Calculated properties

When rhombohedral TiZrSnSe6 [R3] (lattice parameters set to HfZrSnSe6 values) is calculated with optB86b-vdW, the average DOS within approximately ±0.2 eV of the Fermi level is 0.267 states/eV per atom.
We ran HSE06 hybrid DFT on tetragonal LaPdSi [I4_1md] and found that its average DOS within approximately ±0.2 eV of the Fermi level is 0.449 states/eV per atom, its G_VRH is 30.62 GPa, its VRH Young's modulus is 83.23 GPa, its single-crystal elastic constant C11 is 135.5 GPa, its single-crystal elastic constant C12 is 73.89 GPa and its single-crystal elastic constant C13 is 77.57 GPa.